Calculated properties

When Pt2AuSn6 [P-31m] is calculated with SevenNet-l3i5 (machine-learned potential), the E_form is -0.3 eV/atom.
When hexagonal K₂AgAuTe₂ [#187] is calculated with PBEsol, the E_form is -0.6 eV/atom.
When Ti5RhPd4 [P4/mmm] is calculated with PET-OMat-S (machine-learned potential), the E_form is -0.6 eV/atom.
We ran r²SCAN on Sc4TaNb3O16 [C2] and found that its E_form is -3.4 eV/atom.
We ran r²SCAN on tetragonal Li₂CdSiSe₄ [#121] and found that its E_form is -1.0 eV/atom.
When CoNiAgSb4 [C2/m] is calculated with LDA (remark: doubtful: it includes the strain energy of another functional's geometry), the E_form is 0.0 eV/atom.
When In2TeS [Ima2] is calculated with PET-MAD-S 1.6 (machine-learned potential), the E_form is -0.5 eV/atom.
We ran r2SCAN+SOC on Sc2Al3SiGe [Cm] (remark: doubtful: it includes the strain energy of another functional's geometry) and found that its E_form is -0.5 eV/atom.
We ran r²SCAN on monoclinic ZrSn₂S₅Se [#8] (remark: doubtful: it includes the strain energy of another functional's geometry) and found that its E_form is -0.9 eV/atom.
When monoclinic Na₂Pb₂S₃ [#12] is calculated with LDA (remark: doubtful: it includes the strain energy of another functional's geometry), the E_form is -0.9 eV/atom.
When rhombohedral ordered Al₀.₇₅Ga₀.₂₅Sb₀.₇₅As₀.₂₅ [#160] is calculated with LDA, the E_form is -0.2 eV/atom.
We ran PBEsol on triclinic TaV₂Ir₃Rh₃Co₃ [#2] and found that its E_form is -0.4 eV/atom.